Computed values

MgGe<sub>2</sub>O<sub>5</sub> (space group P-1) by DFT (r2SCAN) -> highest polar longitudinal frequency 873 cm-1
zircon-type ScVO4 (space group I41/amd) by DFT (r2SCAN) -> highest polar longitudinal frequency 975 cm-1
gamma-Cd(OH)<sub>2</sub> by DFT (r2SCAN) -> highest polar longitudinal frequency 3777 cm-1
MgAs<sub>4</sub> (space group P4<sub>1</sub>2<sub>1</sub>2) by DFT (r2SCAN) -> highest polar longitudinal frequency 300 cm-1
SrZnSn(PO<sub>4</sub>)<sub>2</sub> (space group P-1) by DFT (r2SCAN) -> highest polar longitudinal frequency 1174 cm-1
BaPdCr<sub>2</sub>O<sub>8</sub> (space group P-3) by r2SCAN and HSE06 -> highest polar longitudinal frequency 972 cm-1
Mg<sub>4</sub>MnTe<sub>4</sub>Se (space group I-4) by r2SCAN+rVV10 and HSE06 -> highest polar longitudinal frequency 299 cm-1
ZnAlPSe (space group R3m) by DFT (r2SCAN) -> highest polar longitudinal frequency 473 cm-1
KPr(SO<sub>4</sub>)<sub>2</sub> (space group P-1) by DFT (r2SCAN) -> highest polar longitudinal frequency 1257 cm-1
HfNb(PO<sub>4</sub>)<sub>3</sub> (space group R3c) by DFT (r2SCAN) -> highest polar longitudinal frequency 1269 cm-1
Ca2AsPO7 (space group Cm) by DFT (r2SCAN) -> highest polar longitudinal frequency 1139 cm-1
K<sub>2</sub>ZnTe<sub>2</sub> (space group Ibam) by r2SCAN and r2SCAN+rVV10 -> highest polar longitudinal frequency 185 cm-1
C4H12Cl2FeO4 (space group P21/c) by r2SCAN+rVV10 and HSE06 -> highest polar longitudinal frequency 3498 cm-1
MnRhSnO6 (space group P42nm) by PBEsol+U -> highest polar longitudinal frequency 729 cm-1
NbSbO<sub>4</sub> (space group Pna2<sub>1</sub>) by DFT (r2SCAN) -> highest polar longitudinal frequency 908 cm-1
CAs<sub>2</sub>O<sub>5</sub> (space group P1) by r2SCAN and r2SCAN+rVV10 -> highest polar longitudinal frequency 1716 cm-1
La<sub>3</sub>MnO<sub>6</sub> (space group Cmc2<sub>1</sub>) by r2SCAN+U and HSE06 -> highest polar longitudinal frequency 656 cm-1
Sr<sub>3</sub>Ga<sub>4</sub>O<sub>9</sub> (space group P-1) by DFT (r2SCAN) -> highest polar longitudinal frequency 768 cm-1
La<sub>5</sub>InS<sub>8</sub> (space group I-4) by DFT (r2SCAN) -> highest polar longitudinal frequency 296 cm-1
Mg4MnTe4S (space group I-4) by r2SCAN+rVV10 and HSE06 -> highest polar longitudinal frequency 346 cm-1
MgZn3(CO3)4 (space group R-3) by DFT (r2SCAN) -> highest polar longitudinal frequency 1584 cm-1
alpha-Sm<sub>2</sub>S<sub>3</sub> (space group Pnma) by DFT (r2SCAN) -> highest polar longitudinal frequency 336 cm-1
MgHfN2 (space group R-3m) by DFT (r2SCAN) -> highest polar longitudinal frequency 675 cm-1
Ca2PI (space group R-3m) by r2SCAN and r2SCAN+rVV10 -> highest polar longitudinal frequency 339 cm-1